DFT results

*CH3C(CH2)CH3 → *CH3C(CH2)CH2 + *H over Ru(10-11) was studied in optB88-vdW//rev-vdW-DF2 (remark: not checked against measurements), where its reaction energy E_rxn, non-interacting separate adsorbates equals -0.46 eV. *CHOH → *HCO + *H over Mo(321) was studied in rev-vdW-DF2 (remark: not checked against measurements), where its reaction energy E_rxn, non-interacting separate adsorbates equals -1.49 eV.